First-principles data

compound & system & theory & remark & smallest-magnitude principal component of A(²⁷Al) [MHz] & principal ²⁷Al hyperfine coupling of second-largest magnitude [MHz] & largest-magnitude principal component of A(²⁷Al) [MHz] \\
\hline
α-Al$_{2}$O$_{3}$ & $\mathrm{N_{O}}$-$\mathrm{N_{O}}$ associate, charge +1, spin 1/2, about C1 symmetry, nucleus: Al with 4 O at 1.76 to 2.22 Å and 2 N at 1.86 to 2.05 Å, 2.05 Å from the atom with the most spin & HSE06 hybrid DFT & the isotropic part lacks core polarization & -14.4 & -25.5 & -26.7 \\
wurtzite AlN & $\mathrm{C_{N}}$ defect, charge +2, spin 1/2, about Cs symmetry, nucleus: Al with 3 N at 1.85 to 1.88 Å and 1 C at 1.95 Å, 1.95 Å from the atom with the most spin & HSE06 hybrid DFT & this charge is never the stable one; the ground state is unsure; the isotropic part lacks core polarization & -20.6 & -21.1 & -21.9 \\